Formula & Space group & System & Functional & Remark & Result \\
\hline
monoclinic hafnium oxide & P2₁/c, No. 14 & N at an interstitial site adjacent to N at an interstitial site (Nᵢ–Nᵢ) & HSE06 hybrid DFT & - & metastable transition level above valence band (+2/+1) 2.54 eV; metastable transition level below conduction band (+2/+1) 3.14 eV; metastable transition level above valence band (+1/0) 1.26 eV; metastable transition level below conduction band (+1/0) 4.43 eV; metastable transition level above valence band (-2/-3) 4.24 eV; metastable transition level below conduction band (-2/-3) 1.44 eV \\
strontium germanate & P-1, No. 2 & F incorporated on the O sublattice (F(O)), site 2i at 0.04 0.41 0.4, in the growth that favours it most & r2SCAN with HSE06 band edges & - & formation energy with Fermi level at valence band top (charge +1) -2.25 eV; formation energy with Fermi level at valence band top (charge 0) 1.78 eV; formation energy with Fermi level at valence band top (charge -1) 5.21 eV \\
bulk Janus 2H-molybdenum sulfide selenide & - & native Se interstitial (Seᵢ) & r2SCAN+rVV10 with HSE06 band edges & - & transition level above valence band (0/-2) 1.18 eV; transition level below conduction band (0/-2) 0.18 eV \\
(001) Si1 Ti3 surface & P4₂/n, No. 86 & terminated by Ti (out of TiSi) over Si (out of TiSi) and Ti & r2SCAN meta-GGA & - & outer atoms move out from slab middle (Ti) -0.22 Å \\
Hf2 S6 Te1 & C2/m, No. 12 & P incorporated on the S sublattice (P(S)), site 4i at 0.49 0 0.74 & r2SCAN+rVV10 with HSE06 band edges & further charges may be stable & transition level above valence band (+3/-1) 0.68 eV; transition level below conduction band (+3/-1) 1.07 eV \\
Ag1 P2 Sc1 Se6 & P-31c, No. 163 & self-localized hole & r2SCAN+rVV10 & - & trapping energy 0.09 eV; level above valence band 0.35 eV; distortion energy 0.26 eV \\
(13-3) beta-lithium metatitanate surface & C2/c, No. 15 & terminated by Li₂TiO₃ over Li₂TiO₃ & r2SCAN meta-GGA & - & calculated gap at face 3.34 eV \\
kyawthuite (bismuth antimonate) & - & Pb incorporated on the Bi sublattice (Pb(Bi)), in the growth that favours it most & r2SCAN with HSE06 band edges & - & formation energy with Fermi level in mid gap 0.69 eV \\
B2 ruthenium monosilicide & - & dilute Ti dopant & r2SCAN meta-GGA & it replaces Si; with a chemical potential of -1.3 eV for the replaced atom & heat of solution from its element -2.38 eV \\
C₄H₆CuO₅ & Pmn2₁, No. 31 & - & r2SCAN+rVV10 & - & layer net moment 1 μB per formula unit; layer thickness between outermost nuclei 8.00 Å; layer spacing in the crystal 6.03 Å; shortest contact between layers 2.37 Å \\
MgRu2O6 & P42/mnm & neutral O vacancy, site 8j at 0.3 0.3 0.33, O-rich & r2SCAN meta-GGA & - & unrelaxed formation energy 3.73 eV; change of net moment 2 μB \\
(001) orthorhombic calcium manganite surface & - & terminated by 2 O over O & r2SCAN+U & - & outer atoms move out from slab middle (O) -0.15 Å \\